| Crystal | System | Functional | Remark | Result |
|---|---|---|---|---|
| unpassivated Pt(111) surface | reaction NMe2* + H* → HNMe2 (ligand's removal by adsorbed hydrogen; following HNMe2 → NMe2* + H*), surface cell area 1.07 nm² | RPBE//r2SCAN+rVV10 | not checked against measurements; its electronic state is in doubt | activation energy 0.33 eV; ΔE‡_rev (adsorbed products) 1.25 eV; effective energy barrier including the desorption step (largest climb from any state to any later state) 0.43 eV |
| α-cristobalite SiO2(101) with 4.9 single silanols per nm² | reaction La-O-H* + Sn(NMe2)4 → La-O-Sn(NMe2)3* + HNMe2 (next cycle's ligand exchange; following O-H* + LaCp3 → O-La(C5H5)2* + CpH and then O-La(C5H5)2* + H2O → O-La(C5H5)(OH)* + CpH and then O-La(C5H5)(OH)* + H2O → O-La(OH)2* + CpH; the grafted La is bonded to two O and two OH of the surface), 1.63 nm² cell | RPBE//r2SCAN+rVV10 | r2SCAN+rVV10 missed its lab check on barriers; the reference surface relaxed to a lower form; the starting fragment isn't quite the equation's | reaction barrier with respect to the adsorbed initial state -0.11 eV; barrier height measured from the separated reactants 0.08 eV; ΔE‡_rev (adsorbed products → TS) 0.20 eV; overall Ea (max. rise from any state to a later state, incl. desorption) 0.19 eV |
| (0001) surface of β-Si3N4 covered with NH2 (6.0 nm⁻²) and NH (6.0 nm⁻²) | reaction N-Ta(NMe2)4* + N2H4 → N-Ta(NMe2)3(NHNH2)* + HNMe2 (co-reactant's ligand exchange; following N-H* + Ta(NMe2)5 → N-Ta(NMe2)4* + HNMe2; the grafted Ta is bonded to one NH of the surface), 1.50 nm² surface cell | r2SCAN+rVV10 | this method missed its lab check on barriers; a higher saddle may lie on the way | reaction barrier with respect to the adsorbed initial state 1.24 eV; barrier height measured from the separated reactants 0.65 eV; ΔE‡_rev (adsorbed products → TS) 0.45 eV; overall Ea (max. rise from any state to a later state, incl. desorption) 1.24 eV |
| chlorinated α-Al2O3(0001) with 5.1 terminal Cl/nm² and 5.1 bridging OH/nm² | reaction O-H* + ZnEt2 → O-ZnEt* + C2H6 (first ligand exchange), surface cell area 1.37 nm² | HSE06-D3(BJ)//r2SCAN+rVV10 | r2SCAN+rVV10 missed its lab check on barriers; a lower path may exist | energy barrier measured from the adsorbed state 0.71 eV; ETS − E(separated reactants) 0.28 eV; reverse activation energy from an intermediate 2.41 eV; effective energy barrier including the desorption step (largest climb from any state to any later state) 0.71 eV |
| otherwise hydrogen-covered germanium (001)-(2×1) surface | reaction GeH3SiH3(g) → GeH3* + SiH3* (dissociative adsorption) at the two atoms of one dimer (bare Ge and bare Ge), surface cell area 2.56 nm² | HSE06-D3(BJ)//r2SCAN+rVV10 with a ωB97M-V cluster correction | r2SCAN+rVV10 missed its lab check on barriers | energy barrier measured from the adsorbed state 0.52 eV; ETS − E(separated reactants) -0.15 eV; reverse activation energy 2.14 eV; overall reaction barrier, maximum energy rise from any state to a subsequent state 0.52 eV |
| monoclinic HfO2(-111) hydroxylated to 2.3 terminal OH/nm² and 2.3 bridging OH/nm² | reaction O-H* + AsCl3 → O-AsCl2* + HCl (first ligand exchange), 1.31 nm² surface cell | r2SCAN+rVV10 | this method missed its lab check on barriers; the reference surface relaxed to a lower form; the surface rearranged as it relaxed | reaction barrier with respect to the adsorbed initial state 0.49 eV; barrier height measured from the separated reactants -0.89 eV; ΔE‡_rev (adsorbed products → TS) 0.18 eV; overall Ea (max. rise from any state to a later state, incl. desorption) 0.71 eV |
| otherwise clean InP(110) | reaction C2H5* + H* → C2H6(g) (recombinative desorption) at two bonded surface atoms (In-C2H5 and P-H), 1.47 nm² cell | HSE06-D3(BJ)//r2SCAN+rVV10 | r2SCAN+rVV10 missed its lab check on barriers; a higher saddle may lie on the way | activation energy 1.78 eV; ΔE‡_rev (adsorbed products) 2.18 eV |
| bare Rh(111) | reaction WCl4* → WCl3* + Cl* (further dissociation; following WCl5 → WCl4* + Cl*; the grafted W is bonded to four Rh of the surface), 0.99 nm² cell | r2SCAN+rVV10 | not checked against measurements; r2SCAN+rVV10's magnetism here may be an artefact | activation energy 0.19 eV |
| H-covered InN(000-1) surface | reaction Mg(C5H5)2(g) + H* → MgC5H5* + C5H6(g) (exchange with a surface group; the molecule's C atom bonds to the surface group's H atom, and the rest of the molecule stays on the surface) at a surface N atom, 75% H coverage of the top-layer atoms, lateral cell area 1.30 nm² | r2SCAN+rVV10 | not checked against measurements; a lower path may exist; the saddle may be that of another motion | energy barrier measured from the adsorbed state 1.44 eV; ETS − E(separated reactants) 0.33 eV; ΔE‡_rev (adsorbed products) 0.11 eV; effective energy barrier including the desorption step (largest climb from any state to any later state) 1.44 eV |
| otherwise clean GaAs(110) | reaction Cl* + H* → HCl(g) (recombinative desorption) at two bonded surface atoms (Ga-Cl and As-H), 1.35 nm² cell | RPBE//r2SCAN+rVV10 | r2SCAN+rVV10 missed its lab check on barriers | activation energy 1.27 eV; ΔE‡_rev (adsorbed products) 0.46 eV |
| hydroxylated ZnO(10-10) (wurtzite) with 3.0 terminal OH, 3.0 bridging OH and 3.0 H2O per square nanometre | reaction O-H* + AlMe2(OiPr) → O-AlMe(OiPr)* + CH4 (first ligand exchange), surface cell area 1.34 nm² | HSE06-D3(BJ)//r2SCAN+rVV10 | r2SCAN+rVV10 missed its lab check on barriers | energy barrier measured from the adsorbed state 0.91 eV; ETS − E(separated reactants) -1.26 eV; ΔE‡_rev (adsorbed products) 0.82 eV |
| Si(111), with one H on each top Si atom | etch step (*Si)GeCl3 + HF(g) + H2O(g) → *SiH + GeCl3F(g) + H2O(g) (HF breaking the last Ge-Si back bond, with H2O as the proton's relay), 1.15 nm² cell | HSE06-D3(BJ)//r2SCAN+rVV10 with a ωB97M-V cluster correction | r2SCAN+rVV10 missed its lab check on barriers | activation energy Ea with respect to the adsorbed reactant state 3.03 eV; energy of the transition state with respect to the infinitely separated reactants 2.30 eV; ΔE‡_rev (adsorbed products → TS) 2.44 eV |
| vitreous ZrSiO4 | reaction Zr-O + NH3 → Zr-NH2 + H-O of one molecule with one Zr-O bond, one representative scissile bond (2.24 Å), attacked Zr centre bound to 6 O, leaving-group O bound to 1 Si and 2 Zr at 106° and 129° to the scissile bond | PBE0-D3(BJ) on r2SCAN+rVV10 geometries | barely checked against measurements; a learned potential made the glass; other bonds change too; probably about 0.2 eV too low, to judge by coupled cluster on molecules; the search is unsure in glasses with a metal; includes the molecule's move from another atom, where it may react more easily; the attacked bond doesn't fully break | reaction barrier measured from the molecule's most stable state beside the bond 3.53 eV |
| bare RuO2 film surface, (110) orientation | reaction H2O → OH* + H* (dissociative adsorption), surface cell area 1.18 nm² | rev-vdW-DF2//r2SCAN+rVV10 | r2SCAN+rVV10 missed its lab check on barriers; its electronic state is in doubt; r2SCAN+rVV10's magnetism here may be an artefact | energy barrier measured from the adsorbed state 0.07 eV; ETS − E(separated reactants) -1.20 eV; reverse activation energy 0.10 eV |
| otherwise H-covered Ge(110) | reaction Br* + H* → HBr(g) (recombinative desorption) at two top atoms that face each other across a trough (Ge-Br and Sn-H), 1.36 nm² cell | RPBE//r2SCAN+rVV10 | r2SCAN+rVV10 missed its lab check on barriers; no saddle was found | activation energy 1.53 eV; effective energy barrier including the desorption step (largest climb from any state to any later state) 1.57 eV |
| GaSb(110) (clean surface) | etch step CH2F2(g) → CH2F (on 1 Sb) + F (on 1 Ga) (CH2F2 breaking its C-F bond), 1.58 nm² supercell | RPBE//r2SCAN+rVV10 | not checked against measurements | activation energy Ea with respect to the adsorbed reactant state 1.06 eV; energy of the transition state with respect to the infinitely separated reactants 1.16 eV; reverse activation energy 1.44 eV; effective barrier (largest energy rise from an earlier to a later state along the pathway) 1.16 eV |